Task: estimate the HSE06 result for CaCr2F12 [#148].
Answer: calculated minimum direct energy gap 2.76 eV

Task: estimate the r2SCAN result for Ca16GaAl23O52 [#82].
Answer: net magnetization 0.00 μ_B/atom

Q: What does PBEsol give for Be_i in Ni31Si12 [#150] (remark: with one Ni atom pushed out of its site)?
A: The binding energy of a single interstitial Be atom is 0.15 eV and the ΔV on adding one Be atom is 7.9 Å³.

Task: estimate the r2SCAN result for Ga7Ta8ReF48 [#1].
Answer: V/N 16.0 Å³/atom

Task: estimate the r²SCAN+rVV10 result for K2AgTaTe4 [Fddd].
Answer: bulk modulus B_0 19 GPa

Q: What does r2SCAN give for Ti3Zn3C [#227]?
A: The ΔE for the lowest-energy site swap of two unlike atoms is 3.19 eV.

Q: What does r2SCAN give for TaPd6Pt [#139]?
A: The V/N is 15.2 Å³/atom.

Task: estimate the r2SCAN result for the (0001) surface plane of CeNiGe [#194].
Answer: work function φ 1.82 eV

Q: What does r²SCAN+rVV10 give for the (11-2) surface plane of Li9SrPd3 [#12]?
A: The work function φ is 2.76 eV.

Task: estimate the r²SCAN+U result for V3MoO6 [#146].
Answer: enthalpy of formation -2.35 eV/atom

Task: estimate the HSE06+D3 result for Li2TiBr6 [#148].
Answer: calculated minimum direct energy gap 2.60 eV, calculated band gap with SOC 2.40 eV, theoretical density 4.18 g cm⁻³ and E_hull (compound itself excluded from the hull) -6 meV per atom

Task: estimate the r²SCAN+rVV10 result for the (001) surface of MgHg2CdSe4 [I-42m].
Answer: E_surf 0.28 J/m²